First-principles data

[HSE06 hybrid DFT] C16H6N4O4 [P21]: calculated smallest valence-to-conduction band separation at the same k-point = 2.09 eV, calculated band gap with SOC = 1.94 eV
[r2SCAN meta-GGA] Mn4Fe3Al [Immm, orthorhombic]: cell volume per atom = 13 Å³/atom
[r2SCAN+U] Ca2YbCu2O4Cl2 [I4/mmm, tetragonal]: formation energy per atom = -2.3 eV/atom
[r2SCAN meta-GGA] CuNpSe2 [P21/c, monoclinic]: elastic modulus c44 = 38.2 GPa, elastic modulus c55 = 31.7 GPa, elastic modulus c66 = 43.1 GPa, elastic modulus c15 = 4.2 GPa, elastic modulus c25 = -2.9 GPa, elastic modulus c35 = -0.1 GPa